Task: estimate the DFT (PBEsol) result for BeGaSiN3 (space group Cc).
Answer: bulk modulus 213 GPa

Task: estimate the r2SCAN meta-GGA result for Sc3Mn2PdGe3 (space group Amm2) (remark: not the ground state).
Answer: density of states within about 0.4 eV of the Fermi level 0.498 states/eV per atom, spin polarisation near the Fermi level -14.31 % and largest spin moment on one atom 3.797 μB

Q: What does PET-OMAD-S (machine-learned potential) give for MgPb7Se8 (space group C2/m)?
A: The bulk modulus is 48 GPa.

Q: What does HSE06 hybrid DFT give for Ti7C3N4 (space group R-3m)?
A: The density of states within about 0.4 eV of the Fermi level is 0.249 states/eV per atom.

Q: What does r2SCAN meta-GGA give for TiCoGe (space group P31m)?
A: The density of states within about 0.4 eV of the Fermi level is 0.647 states/eV per atom, the spin polarisation near the Fermi level is -1.68 % and the largest spin moment on one atom is 0.805 μB.

Task: estimate the DFT-LDA result for the (11-20) face of Sc4C2SSe (space group P-6m2) (8.6-Å-thick slab).
Answer: ionization potential 4.50 eV

Q: What does PET-MAD-S 1.6 (machine-learned potential) give for the (11-20) face of Ti3NbC2N2 (space group R3m) (6.1-Å-thick slab)?
A: The surface energy is 3.24 J/m².

Q: What does PET-OMat-S (machine-learned potential) give for K2Sb2STeSe2 (space group P1)?
A: The bulk modulus is 13 GPa.

Q: What does r2SCAN meta-GGA give for an Ag dopant on a Pd site (AgPd) (site 3 of 4) in Pd9NiIn2 (space group P4/mmm) (1 out of 18)?
A: The density of states within about 0.4 eV of the Fermi level is 0.787 states/eV per atom.

Task: estimate the PET-OMAD-S (machine-learned potential) result for CdZn4Se2Te3 (space group Cm).
Answer: volume 26.8 Å³ per atom

Task: estimate the DFT (PBEsol) result for the (11-20) face of LaRh2CoGa4 (space group R-3m) (8.3-Å-thick slab).
Answer: surface energy 1.49 J/m²

Q: What does HSE06 hybrid DFT give for a Si dopant on an Al site (SiAl) in MnCo2Al (space group P4/mmm) (1 out of 8) (remark: doubtful: it includes the strain energy of another functional's geometry)?
A: The substitution energy is -0.64 eV.

Q: What does HISS give for the (100) surface of Sr2AlGeAs (space group P21/m) (14.6 Å film) (remark: doubtful: it includes the strain energy of another functional's geometry)?
A: The surface energy is 0.34 J/m².

Q: What does r2SCAN+SOC give for CuPd7Ag10 (space group P-1) (close dopant pair)?
A: The density of states within about 0.4 eV of the Fermi level is 0.330 states/eV per atom.

Task: estimate the HSE06 hybrid DFT result for a Te dopant on a Ga site (TeGa) in wurtzite gallium arsenide (1 out of 18) (remark: doubtful: it includes the strain energy of another functional's geometry).
Answer: substitution energy 3.67 eV

Task: estimate the r2SCAN meta-GGA result for the (0 1 0) face of PuNiC2 (space group Amm2) (4.5-Å-thick slab).
Answer: net moment 1.47 μB per atom